When gaseous CH3 (name: methyl radical) is calculated with ωB97X-D3(BJ), the zero-point energy is 0.813 eV.

When gaseous GeH(OH)⁻ (doublet, anion of: hydrido(hydroxo)germanium) is calculated with ωB97X-D3(BJ), the zero-point energy is 0.493 eV.

We ran ωB97X-D3(BJ) on gaseous InMe(NMe2)2 (name: bis(dimethylamido)(methyl)indium) and found that its zero-point energy is 5.421 eV.

We ran ωB97X-D3(BJ) on gaseous SiCpF⁺ (doublet, cation of: (cyclopentadienyl)fluorosilicon) and found that its zero-point energy is 2.400 eV.

When gaseous SnMe3(dmae)⁻ (doublet, anion of: (2-dimethylaminoethoxo)trimethyltin) is calculated with ωB97X-D3(BJ) (remark: the ion is at best metastable), the zero-point energy is 6.760 eV.

When gaseous WOCl4 (name: tetrachlorooxotungsten) is calculated with ωB97X-D3(BJ), the zero-point energy is 0.246 eV, the lowest harmonic wavenumber is 46 cm-1 and the highest harmonic wavenumber is 1118 cm-1.

We ran ωB97X-D3(BJ) on gaseous CFCl2I⁺ (doublet, cation of: dichlorofluoroiodomethane) and found that its zero-point energy is 0.284 eV, its lowest harmonic wavenumber is 137 cm-1 and its highest harmonic wavenumber is 1211 cm-1.

We ran ωB97X-D3(BJ) on gaseous SnCl3(NC4H8)⁻ (doublet, anion of: trichloro(pyrrolidino)tin) and found that its zero-point energy is 3.325 eV.

When gaseous InH2(NH3) (name: amminedihydridoindium) is calculated with ωB97X-D3(BJ), the zero-point energy is 1.324 eV, the lowest harmonic wavenumber is 66 cm-1 and the highest harmonic wavenumber is 3635 cm-1.

When gaseous SeBr4⁺ (doublet, rearranged, cation of: selenium tetrabromide) is calculated with ωB97X-D3(BJ), the zero-point energy is 0.086 eV and the highest harmonic wavenumber is 356 cm-1.

When gaseous SeO2Br2⁻ (doublet, anion of: dibromodioxoselenium) is calculated with ωB97X-D3(BJ), the zero-point energy is 0.203 eV, the lowest harmonic wavenumber is 50 cm-1 and the highest harmonic wavenumber is 1005 cm-1.

We ran ωB97X-D3(BJ) on gaseous Si2HCl5 (name: pentachlorodisilane) and found that its zero-point energy is 0.524 eV, its lowest harmonic wavenumber is 24 cm-1 and its highest harmonic wavenumber is 2296 cm-1.

We ran ωB97X-D3(BJ) on gaseous Rh(MeCp)(C2H4) (name: (ethylene)(methylcyclopentadienyl)rhodium) and found that its zero-point energy is 4.528 eV.

We ran ωB97X-D3(BJ) on gaseous Sb(vinyl)Cl2⁺ (doublet, cation of: dichloro(vinyl)antimony) and found that its zero-point energy is 1.206 eV, its lowest harmonic wavenumber is 73 cm-1 and its highest harmonic wavenumber is 3245 cm-1.

When gaseous MoH2Cl2⁺ (quartet, rearranged, cation of: dichlorodihydridomolybdenum) is calculated with ωB97X-D3(BJ) (remark: a ground state's spin is unsure), the zero-point energy is 0.459 eV, the lowest harmonic wavenumber is 80 cm-1 and the highest harmonic wavenumber is 3830 cm-1.

When gaseous In(C5Me5) (name: (pentamethylcyclopentadienyl)indium) is calculated with ωB97X-D3(BJ), the zero-point energy is 6.052 eV.

We ran ωB97X-D3(BJ) on gaseous Mo(CO)3⁻ (doublet, anion of: tricarbonylmolybdenum) and found that its zero-point energy is 0.681 eV, its lowest harmonic wavenumber is 90 cm-1 and its highest harmonic wavenumber is 2019 cm-1.

When gaseous Mg(O2CH)⁺ (singlet, cation of: (formato)magnesium) is calculated with ωB97X-D3(BJ), the zero-point energy is 0.665 eV, the lowest harmonic wavenumber is 351 cm-1 and the highest harmonic wavenumber is 3158 cm-1.

When gaseous Rh(O)H⁻ (doublet, anion of: hydridooxorhodium) is calculated with ωB97X-D3(BJ) (remark: a ground state's spin is unsure), the zero-point energy is 0.206 eV.

We ran ωB97X-D3(BJ) on gaseous MnS⁺ (quintet, cation of: manganese monosulfide) and found that its zero-point energy is 0.027 eV and its harmonic wavenumber is 438 cm-1.

When gaseous SnMe(OH) (name: hydroxo(methyl)tin) is calculated with ωB97X-D3(BJ), the zero-point energy is 1.315 eV and the highest harmonic wavenumber is 3895 cm-1.

We ran ωB97X-D3(BJ) on gaseous MoO(OH)2⁺ (doublet, cation of: dihydroxooxomolybdenum) and found that its zero-point energy is 0.799 eV, its lowest harmonic wavenumber is 145 cm-1 and its highest harmonic wavenumber is 3822 cm-1.

We ran ωB97X-D3(BJ) on gaseous Hf(OtBu)2⁺ (doublet, cation of: bis(tert-butoxo)hafnium) and found that its zero-point energy is 6.887 eV.

We ran ωB97X-D3(BJ) on gaseous Sb(OMe)2 (name: dimethoxoantimony) and found that its zero-point energy is 2.269 eV.